According to rev-vdW-DF2, the band of the antisymmetric Hf-N stretch of N bonded to two C and Hf (mixed with the rock of CH3 bonded to N; symmetric N-C stretch of CH3 bonded to N; one mode per cell) at the reacting site after the step Mg-O-H* + Hf(NMe2)4 → Mg-O-Hf(NMe2)3* + HNMe2 (earlier: MgCp2 binds at O-H and loses Cp as CpH, then H2O replaces the grafted group's Cp with OH, releasing CpH) on α-cristobalite SiO$_2$(101) surface with 4.9 single silanol groups per nm² (1.6 nm² supercell) (remark: not checked against measurements; the product may have lower forms) has an IR intensity per cell with the field normal to the surface of 3.0 km/mol.